DFT results

Q: What does r2SCAN+rVV10 give for AgW6Te6 [C2/m]?
A: The E_f is -0.04 eV per atom.